Computed values

Formula; Symmetry; Case; Functional; Surface energy γ for the most stable termination of the lowest-energy facet in the Cs-rich limit [J/m²]; Work function of the most stable termination of the lowest-energy facet under the most Cs-rich conditions [eV]
CsC8; P6222; rich: Cs; r2SCAN+rVV10; 0.24; 2.36